wurtzite AlN in P63mc, Ge on Al's site next to Li on Al's site, charge +1, spin 1, about C1 symmetry, nucleus: Al with 4 N at 1.87 to 1.90 Å, 4.62 Å from the atom with the most spin
functional: r2SCAN on HSE06 geometries
remark: the ground state is unsure; the isotropic part lacks core polarization
a_iso(²⁷Al): -12.3 MHz
axial part b of the aluminum-27 hyperfine interaction (A∥ = A_iso + 2b): 0.38 MHz